DFT results

## clean (11-20) face of GaN, neutral Sb atom on N's site, periodic surface cell, 1.14 nm²
RPBE//r2SCAN+rVV10 results
remark: r2SCAN+rVV10 missed its lab check; includes a rearrangement of the surface
segregation energy from the fifth atomic layer to the second atomic layer (negative if favourable): -1.31 eV
segregation energy from the fifth atomic layer to the third atomic layer (negative if favourable): -0.52 eV